DFT results

Compound  Space group  Functional  Remark  top zone-centre optical mode [cm^-1]
BiSc2TaO8  Cmmm  DFT (r2SCAN)  without LO-TO splitting  796